According to DFT-HSE06, the random-alloy phase of (BiₓAs₁₋ₓ)₂Te₃ (x = 0.1) (R3̄m, No. 166) has an energy of the lowest conduction band near the k-point (0.13, 0.13, 0) above the valence-band top of 0.94 eV and a gap from the valence-band maximum to the conduction-band edge at zone-boundary k = (0, 0.5, 1) of 1.07 eV.

According to r2SCAN+rVV10, I41md NbAs(001) on Fm-3m Fe3Al(110) (remark: the work of separation and contact potential missed their lab checks) has a separation work of 2.40 J/m² and a ΔΦ (NbAs relative to Fe₃Al) of -0.38 eV.

At the r2SCAN+U level, FeO₈RbS₂ (P3̄, No. 147) (at 300 K) shows a median τph (heat carriers, lowest-κ direction) of 5.0 ps.

According to r2SCAN with spin–orbit coupling, Ba₃Fe₂IrO₉ (P6₃mc, No. 186) has an Ir orbital moment for magnetization along the c axis of 0.002 μ_B and an orbital magnetic moment of iridium with spins along the a axis of -0.008 μ_B.

According to DFT-r2SCAN, ordered Hg₀.₅Zn₀.₅S₂C₂N₂ (I4̄, No. 82) has a Vzz(C) of -3.62 ×10²¹ V/m².

At the DFT-r2SCAN level, Fe₃Li₄O₁₂Te (P2, No. 3) shows a Néel temperature of 43 K, a MFA critical temperature Tc of 269 K and a TCW of -286 K.

At the DFT-r2SCAN level, CaB2S4 (Pbcn) (at 300 K) shows a median τph (heat carriers, lowest-κ direction) of 3.4 ps.

According to DFT-r2SCAN, the interface between IrSn₂ and AlGaN₂(101̄0) has an interface energy E_int of 1.86 J/m².